First-principles data

AlBNAs (space group P-6m2)
functional: PBE0
calculated smallest direct gap: 1.647 eV

HfNbCo2Si2 (space group Pmc21)
functional: SevenNet-0 (machine-learned potential)
lowest optical phonon at the zone centre (negative if imaginary): 89.89 cm⁻¹